{"formula": "yttrium-doped Al₀.₆₇Sc₀.₃₃N, hexagonal BN-like polymorph with planarity enforced, 16.7% cation-site doping", "case": "epitaxially strained to the (0001) plane of the wurtzite phase at -2% biaxial strain, single Al₂₄Sc₁₆Y₈N₄₈ SQS", "xc": "HSE06 on r²SCAN+rVV10 geometries", "remark": "not checked against measurements", "highest occupied eigenvalue with the wurtzite film's set to zero (anion alignment) [eV]": 1.11, "bottom of the conduction band relative to that in the wurtzite film after aligning at the anion sites [eV]": -0.94}